r2SCAN+rVV10 run on Mg3PbO [Pm-3m] finished: volumetric mass density = 5.96 g/cc, ΔE vs. competing phases = 205 meV atom⁻¹, E_coh = 3.38 eV/atom, electronic DOS g(EF) = 0.07 per eV per atom
r²SCAN run on CaTc2Ge2 [I4/mmm] finished: volumetric mass density = 6.88 g/cc, ΔE vs. competing phases = 55 meV atom⁻¹, E_coh = 4.82 eV/atom, electronic DOS g(EF) = 0.53 per eV per atom
r²SCAN run on MnFe2B4 [Immm] finished: volumetric mass density = 6.28 g/cc, ΔE vs. competing phases = 29 meV atom⁻¹, E_coh = 5.59 eV/atom, electronic DOS g(EF) = 0.25 per eV per atom
r²SCAN run on 4H-germanium [P63/mmc] finished: volumetric mass density = 5.27 g/cc, ΔE vs. competing phases = 7 meV atom⁻¹, E_coh = 3.87 eV/atom [lab value: Ge (diamond, Fd-3m): density = 5.32 g/cm³ (298 K), cohesive energy = 3.85 eV per atom (0 K)]
r²SCAN run on YAlTeO6 [P-31c] finished: volumetric mass density = 5.30 g/cc, ΔE vs. competing phases = -14 meV atom⁻¹, E_coh = 5.60 eV/atom
r²SCAN run on Mo3C2 [C2/m] finished: volumetric mass density = 8.95 g/cc, ΔE vs. competing phases = 106 meV atom⁻¹, E_coh = 6.46 eV/atom, electronic DOS g(EF) = 0.55 per eV per atom
PBEsol run on ScTiOs2 [Fm-3m] finished: volumetric mass density = 13.00 g/cc, ΔE vs. competing phases = 45 meV atom⁻¹, electronic DOS g(EF) = 0.72 per eV per atom
r²SCAN run on ScZr4Os5 [P4/m] finished: volumetric mass density = 13.05 g/cc, ΔE vs. competing phases = 0 meV atom⁻¹, E_coh = 7.36 eV/atom, electronic DOS g(EF) = 0.20 per eV per atom